First-principles data

r²SCAN run on La-Pt-Ga compound La2Pt3Ga in Fmmm finished: number of 5d electrons per lanthanum atom in filled states = 2.0, occupied La 5d band center relative to the Fermi level = -2.89 eV, number of 4f electrons per lanthanum atom in filled states = 0.2, occupied La 4f band center relative to the Fermi level = -2.26 eV, number of 5d electrons per platinum atom in filled states = 9.0, occupied Pt 5d band center relative to the Fermi level = -3.28 eV
r²SCAN + SOC run on C18H17N3O in P21 finished: SOC-induced valence-band spin splitting = 0.00 meV, spin splitting of the conduction band = 0.00 meV